Calculated properties

Q: What does DFT-r2SCAN give for a (10-10) slab of Mo-Ni compound MoNi3 (space group P63/mmc) (13.0 Å thick film)?
A: The electron work function is 4.6 eV.